First-principles data

Within r²SCAN+rVV10, a free-standing (111) film of 5 cation layers cut from polar orthorhombic (Pca21) HfO2 (polar axis c, with 2 × (O replaced by NH) on each face per 45 Å² cell) (remark: not checked against measurements; includes the effect of the field from its faces' net charge) is found to have an excess stress per surface in the direction of the 7.11 Å cell edge (positive values tensile) of 2.67 N/m, an excess in-plane normal force per unit width per face perpendicular to the 7.11 Å cell edge (positive in tension) of 3.50 N/m and a magnitude of the shear component of the excess stress per face along the 7.11 Å axis of 0.10 N/m.